DFT results

FeCo4Ni8(100) (C2/m, monoclinic), thickness t = 11.6 Å by LDA -> magnetic moment 1.12 μB per atom
MoIr2Co(100) (I4/mmm, tetragonal), thickness t = 7.6 Å by HSE06 -> magnetic moment 0.62 μB per atom
GdCoSi3 (Fmm2, orthorhombic) by PBEsol -> density of states N(E) averaged over approximately E_F ± 0.4 eV 0.361 states/eV per atom, near-E_F spin polarization -12.35 %, VRH shear modulus G 78.54 GPa, modulus of elasticity (Hill average) 196.6 GPa, maximum atom-resolved spin moment 6.919 μB, Poisson's ratio (Hill) 0.252
wurtzite InN(10-10), thickness t = 9.2 Å by r2SCAN -> electron affinity (EA) 4.74 eV; vs experimental value: InN (P63mc): electron affinity 5.8 eV
FrCdI3 (C2/m) by PBEsol -> m_e* 0.29 m0
CaBi2O4(001) (C2/m, monoclinic), thickness t = 12.2 Å by HSE06 -> E_surf 0.19 J/m²
A15 V3Au, Rh incorporated on the vanadium sublattice, 1/24 substitution by r2SCAN -> lattice parameter a 4.840 Å, average distance from the impurity site to the 14 nearest atoms 2.818 Å, atomic volume change ΔΩ/Ω_0 -0.039 %
W2IrRh(100) (I4/mmm, tetragonal), thickness t = 3.9 Å by HSEsol -> calculated E_g 0.00 eV
Pd5AuBi2 (I4/mmm) by MGGAC (remark: doubtful) -> density of states N(E) averaged over approximately E_F ± 0.4 eV 0.670 states/eV per atom
PtCo2NiIrAl5 (Cm, monoclinic) by MACE-MPA-0 (machine-learned potential) -> VRH shear modulus G 69.74 GPa, modulus of elasticity (Hill average) 186.7 GPa, max. Γ phonon freq. (computed cell) 367.0 cm-1, Poisson's ratio (Hill) 0.339, polycrystalline longitudinal sound velocity 5.614 km s⁻¹, polycrystalline transverse sound velocity 2.772 km s⁻¹
W3SnS7Se (P3m1, trigonal), Bi incorporated on the S sublattice (site 7 of 7), 1/21 substitution by rVV10 -> density of states N(E) averaged over approximately E_F ± 0.4 eV 0.231 states/eV per atom
double perovskite Sr2AlTaO6, Bi incorporated on the Ta sublattice, 1/4 substitution by mBEEF (remark: doubtful: it includes the strain energy of another functional's geometry) -> substitution energy 8.73 eV